Simulation summary

Na4CuAgCl6 [No. 65] by r²SCAN → bulk modulus 33 GPa
Sr2NiCu [R3m] by GGA-PBEsol → bulk modulus 27 GPa
Mg4Hf3ZrCu3AgIn4 [R3m] by PET-OMAD-S (machine-learned potential) → bulk modulus 88 GPa
ScPdAuAg [I-4m2] by PET-MAD-S 1.6 (machine-learned potential) (remark: doubtful: it relaxed to a cell whose proportions differ from the given one's by over 8%) → bulk modulus 113 GPa
FeCo7 [No. 187] by GGA-PBEsol → bulk modulus 227 GPa
Ta5Mo2 [No. 166] by PET-OMAD-S (machine-learned potential) → bulk modulus 196 GPa
CdHgZn2Te3Se [No. 6] by GAM → bulk modulus 32 GPa
MoW3Sb6 [Cm] by PET-MAD-S 1.6 (machine-learned potential) → bulk modulus 101 GPa
Nb5Mo4Fe [No. 123] by SevenNet-0 (machine-learned potential) → bulk modulus 223 GPa
Mn3C2 [No. 167] by PET-OMat-S (machine-learned potential) → bulk modulus 193 GPa
V8Ru [No. 139] by GGA-PBEsol → bulk modulus 217 GPa
Ti3Ru4Al [No. 47] by r²SCAN → bulk modulus 229 GPa
La4N2O [R-3m] by GGA-PBEsol → bulk modulus 67 GPa
RuPdP [No. 216] by MACE-MPA-0 (machine-learned potential) → bulk modulus 206 GPa
Pb3GeO8 [No. 3] by MACE-MPA-0 (machine-learned potential) → bulk modulus 127 GPa
Au6In3Sb2 [No. 14] by GGA-PBEsol → bulk modulus 83 GPa